Computed values

| compound | symmetry | system | method | formation energy from the elements [eV per atom] | lab value |
|---|---|---|---|---|---|
| SrMoO4 | P-4 | - | r2SCAN meta-GGA | -2.74 | SrMoO4 (tetragonal, I41/a): formation enthalpy -1549.3 kJ/mol (298 K) |
| Fe5HfS8 | R-3m | - | r2SCAN meta-GGA | -0.78 | - |
| ordered Zr0.5Ti0.5Cu | P3m1 | - | r2SCAN meta-GGA | -0.10 | - |
| DyRhIn5 | P4/mmm | - | r2SCAN meta-GGA | -0.54 | - |
| Ti3Ni3SiP2 | P-62m | - | r2SCAN meta-GGA | -1.03 | - |
| La2FeMoO6 | P21/c | - | r2SCAN meta-GGA | -2.81 | - |
| BiScO3 | Pnma | - | r²SCANh | -2.52 | - |
| KAlS2 | C2 | spin polarization neglected | DFT (PBE) | -1.23 | - |
| KAgO2 | Cmcm | - | r²SCAN+rVV10 | -0.80 | - |
| Cs3TeCl | P63/mmc | - | r²SCAN+rVV10 | -1.65 | - |
| ScNiAlSi | Cmc21 | - | DFT (PBE) | -0.71 | - |
| Si16Sb8As30Te9 | P-3 | spin polarization neglected | r²SCAN+rVV10 | -0.07 | - |
| Na3Al2Sn2Bi | Cmc21 | - | r²SCAN+rVV10 | -0.16 | - |
| RbK2AlF6 | Fm-3m | - | r2SCAN meta-GGA | -3.38 | - |
| DyTaO4 | P2/c | - | r2SCAN meta-GGA | -3.59 | - |
| CsLiCdSe2 | I-4m2 | - | r2SCAN meta-GGA | -1.25 | - |
| Th2Ni2In | P4/mbm | - | r2SCAN meta-GGA | -0.53 | - |
| YHfTaO6 | Cc | - | r2SCAN meta-GGA | -3.60 | - |
| TiOF | Pca21 | - | r²SCAN+U | -3.37 | - |
| Ca2Fe2O5 | Ima2 | - | r2SCAN meta-GGA | -2.42 | Ca2Fe2O5 (Pnma): formation enthalpy -511.3 kcal/mol (298 K) |
| MnSbO2(OH) | Cc | - | r²SCAN+U | -1.54 | - |
| Hf5Sn2Te3Se9 | Cm | - | r²SCAN+rVV10 | -1.20 | - |
| Zr6Ni2Sn | Immm | - | r2SCAN meta-GGA | -0.29 | - |
| Li2ZrI6 | R-3 | - | HSE06+D3 | -1.20 | - |